* MgInF5 in C2/c, (10-1) surface: r²SCAN CO bond length after adsorption 1.118 Å